Simulation summary

Crystal	System	Theory	Remark	Result
gaseous GeOBr2	name: dibromooxogermanium	ωB97M-V//ωB97X-D3(BJ)	-	Br 4p share of the extra electron's orbital in the relaxed anion 31 %; Ge 4s share of the extra electron's orbital in the relaxed anion 24 %; O 2p share of the extra electron's orbital in the relaxed anion 24 %; Ge 4p share of the extra electron's orbital in the relaxed anion 17 %; share of the extra electron's orbital in the relaxed anion that lies outside the free atoms' occupied shells 5 %; root-mean-square radius of the extra electron's orbital in the relaxed anion 2.1 Å
the gas-phase reaction Ru(EtCp)2 + Si(NH2)4 → Ru(NHSi(NH2)3)(EtCp) + EtCpH	second reactant: a molecular model of an amino group; surface modeled: silicon nitride; EtCpH: 1-ethylcyclopentadiene	ωB97M-V//ωB97X-D3(BJ)	not checked against measurements; the new group bends back onto the metal, which a surface may not allow	reaction enthalpy at 298 K 208.3 kJ/mol; Gibbs energy of reaction at 100 °C and 1 bar 194.1 kJ/mol; Gibbs energy of reaction at 200 °C and 1 bar 191.0 kJ/mol; Gibbs energy of reaction at 300 °C and 1 bar 188.2 kJ/mol; Gibbs energy of reaction at 400 °C and 1 bar 185.4 kJ/mol
low-density a-InGaZnO4 model with ρ = 5.24 g·cm⁻³	O atom (neighbours Zn at 1.92 Å (which has 4 O), Zn at 2.01 Å (3 O), In at 2.07 Å (5 O), In at 2.42 Å (5 O)), pristine, quenched model 1	r2SCAN ΔSCF	not checked against measurements; a learned potential made the glass	core-level O 1s binding-energy shift (relative to its element's mean in the defect-free film) -0.40 eV
two-atom system of uncharged O and S in free space	for the lowest-energy unrestricted determinant found	scalar-relativistic r2SCAN	-	net number of unpaired spins (0.8 Å apart) 2; net number of unpaired spins (0.9 Å apart) 2; net number of unpaired spins (1 Å apart) 2; net number of unpaired spins (1.1 Å apart) 2; net number of unpaired spins (1.2 Å apart) 2; net number of unpaired spins (1.3 Å apart) 2
polar Pca2₁ phase of Hf0.5Zr0.5O2 with 12.5 cat.% C	zero stress, one Hf14Zr14C4O64 special quasirandom structure (SQS)	hybrid DFT (HSE06)	linear only in small fields	mean static permittivity (at fixed strain) 22.5; static permittivity along the long axis a (at fixed strain) 18.1; static permittivity along b (at fixed strain) 21.1; static permittivity along the polar axis c (at fixed strain) 28.3
the gas-phase dissociation As(O)H2 → AsH2 + O	-	B2GP-PLYP-D3(BJ)//ωB97X-D3(BJ)	not checked against measurements	bond dissociation energy at 0 K 3.16 eV
monoclinic zirconium dioxide	N_i, charge +3, C1 symmetry, local vibrational mode: the 2nd highest of 3, mainly a stretch of O-N	HSE06 at r2SCAN's lattice	its lab check passed, but had no case like this	harmonic wavenumber 1344 cm-1
clean ruthenium (0001) surface	reaction RuO4 → RuO3* + O* at a full inhibitor layer of methanethiol (bound by MeSH → CH3S* + ½ H2; 6.3 per nm²), cell footprint 1.57 nm²	rev-vdW-DF2//r2SCAN+rVV10	not checked against measurements; other bonds change too; the inhibitors move aside, over an unknown barrier	reaction energy (from the separated reactants to the adsorbed products) -2.73 eV
transition state in the aqueous cleavage of the Ge-H bond of GeH(GeH3)2-H (a cluster model of germanium) by two HF	3 further explicit waters, etchant at 1 mol/L, its parts already together, direct path with no adduct; at this point: Ge-F forms, Ge-H breaks and 4 H transfers	B3LYP-D4/C-PCM	-	Ge-H distance (bond to the leaving group) 1.800 Å; magnitude of the imaginary frequency 742 cm-1; Ge-F distance (forming bond) 2.195 Å; angle between the forming bond and the bond to the leaving group 174 degrees
F adlayer on the mixed Co/Si-terminated CoSi2(110) surface	1.21 nm² of surface per periodic cell	optB88-vdW//rev-vdW-DF2	not checked against measurements	mean formation energy per adsorbate (0.8 per nm², against F2(g)) -3.96 eV; mean formation energy per adsorbate (2.5 per nm², against F2(g)) -3.98 eV
dissociative ionization of gaseous CH2FCF2 to CF2⁺ + CH2F + 2e⁻ by electron impact	parent molecule: 1,1,2-trifluoroethyl radical	ωB97M-V//ωB97X-D3(BJ)	not checked against measurements	thermochemical threshold energy at 0 K 13.73 eV
CdI2-type hafnium ditelluride	-	PBEsol + Boltzmann transport with electron-phonon scattering	the same calculation in r2SCAN missed its lab check; without dispersion, so weakly bound layers or chains may lie too far apart; it has a gap, or nearly one, in some functional, so may be no metal; the lattice has imaginary phonons at 295 K in one or more functionals; the phonons aren't converged	phonon-limited resistivity at 295 K (along a) 51.9 μΩ cm; phonon-limited resistivity at 295 K (along c) 116 μΩ cm; phonon-limited resistivity at 295 K (from the conductivity's mean over directions) 63.6 μΩ cm; electron mean free path at 295 K, as ρλ over the phonon-limited resistivity 5.69 nm